{"formula": "orthorhombic Mn₂Zn₅Ga", "sg": "Pbam", "case": "neutral Mn-site vacancy, 32-atom supercell, referenced to the pure elements", "xc": "GGA-PBEsol", "formation energy [eV]": 0.75}
{"formula": "trigonal GaBP₂", "sg": "P3m1", "xc": "PET-OMat-S+D3(BJ) (machine-learned potential)", "formation energy per atom [eV per atom]": -0.17}
{"formula": "tetragonal In₄GaNAs₄", "sg": "I4̄", "case": "(100) surface, film 13.6 angstroms in thickness", "xc": "HSE03", "calculated energy gap [eV]": 1.09}
{"formula": "monoclinic VSCl", "sg": "C2/m", "case": "sheet, 1L nanosheet", "xc": "r2SCAN meta-GGA", "valence band maximum below the vacuum level [eV]": 5.91}
{"formula": "tetragonal Ti₄Pd₄Au₃", "sg": "I4/mmm", "xc": "GGA-PBEsol", "remark": "without LO-TO splitting", "top zone-centre optical mode [cm^-1]": 266}
{"formula": "monoclinic In₂Ga₃Al₂N₇", "sg": "Cm", "xc": "MACE-MPA-0 (machine-learned potential)", "bulk modulus K [GPa]": 152}
{"formula": "orthorhombic Zr₄CoNi₃", "sg": "Pmm2", "xc": "r2SCAN+SOC", "density of states within about 0.4 eV of the Fermi energy [states/eV per atom]": 0.718}
{"formula": "tetragonal Y₂CoPdC", "sg": "P4/mmm", "case": "Zn at the Pd position, 1/6 substitution", "xc": "GGA-PBEsol", "density of states within about 0.4 eV of the Fermi energy [states/eV per atom]": 0.483}
{"formula": "cubic Au₃In", "sg": "Pm3̄m", "case": "neutral antisite In on the Au sublattice, 32 atoms/cell", "xc": "HSEsol", "remark": "doubtful", "density of states within about 0.4 eV of the Fermi energy [states/eV per atom]": 0.290}
{"formula": "HfZrAsP", "sg": "P-3m1", "case": "(11-20) surface, 3.7 Å film", "xc": "HSE06 hybrid DFT", "E_vac − EF [eV]": 4.62}
{"formula": "monoclinic Na₄SiCN₄", "sg": "C2/m", "xc": "GGA-PBEsol", "me* [m_0]": 0.57}
{"formula": "monoclinic Fe₃Pt₄Ni₂", "sg": "C2/m", "xc": "r2SCAN meta-GGA", "magnetic moment [μB/atom]": 1.40}